AgAu5Al (space group P4/mmm) by r²SCAN => shear modulus 23 GPa, Young's modulus 66 GPa
Y5NiS4 (space group I4/m) by r²SCAN => shear modulus 49 GPa, Young's modulus 123 GPa